ZrPtAl [P-62m] by PBEsol => formation energy -1.06 eV per atom
Mg5Au4Ge [P4/mmm] by MACE-MPA-0 (machine-learned potential) => formation energy -0.50 eV per atom
laurionite-type HPbOI by vdW-DF-C09 (remark: doubtful: it includes the strain energy of another functional's geometry) => formation energy -1.16 eV per atom
Ba2AlSiP [P21/m] by r²SCAN => formation energy -0.77 eV per atom